When the magnesium vacancy (VMg) in magnesium oxide (space group Fm-3m) (charge 0, spin 1, about D4h symmetry, nucleus: Mg with 6 O at 2.01 to 2.23 Å, 2.23 Å from the atom with the most spin, mean of 2 alike) is calculated with PBEsol on HSE06 geometries (remark: HSE06, which gave the structure, may spread the hole too far; the isotropic part lacks core polarization), the isotropic ²⁵Mg hyperfine coupling a is 1.33 MHz and the axial ²⁵Mg hyperfine coupling b (A∥ = a + 2b) is -0.26 MHz.